DFT results

LAK on r2SCAN geometries run on a-InGaZnO4 cooled at a rate of 270 × 10¹² K/s, O atom (bonded to 2 In, 1 Ga and 1 Zn at 1.98 to 2.20 Å), defect-free, quenched sample 1 (remark: such values missed their lab check; a learned potential made the glass) finished: quadrupole coupling C_Q of ¹⁷O = 2.54 MHz
DLPNO-CCSD(T)/CBS//B3LYP-D4 plus ωB97M-V/SMD solvation with no outer waters and a literature proton hydration energy run on the aqueous equilibrium [In(H2PO4)(H2O)5]²⁺ ⇌ [In(HPO4)(H2O)5]⁺ + H⁺, ligand, in any protonation state: phosphate (remark: the same calculation in ωB97M-V/SMD missed its lab check; the method's mean absolute error on like measurements is 4.4 log units) finished: pKa at 25 °C = 1.1
HSE run on V_N near the Si3N4/Al0.25Ga0.75N interface on the polar faces of Al0.25Ga0.75N, 5.3 Å into the amorphous Si3N4 from interface 2, the N face, (000-1), of Al0.25Ga0.75N against Si3N4, at a site bonded to 3 Si (remark: one site in one model; includes a wider rearrangement of the stack; this method missed its lab check; includes rebonding) finished: mass-weighted displacement ΔQ between the charge states (+1/-1) = 18.5 amu^½ Å
HSE06 ΔSCF on r2SCAN+rVV10 geometries run on hydroxylated m-HfO2(-111) slab with 2.3 singly coordinated and 2.3 bridge-bonded OH groups per nm² of surface, S atom (bonded to 2 H, and to Hf of the surface; donating an H bond to O) of intact adsorbed H2S, coverage 0.76 per nm² (remark: its lab check passed, but had no case like this) finished: core-level S 2p3/2 binding energy (from the vacuum level of the adsorbate-free surface, calibrated to one measured line) = 168.46 eV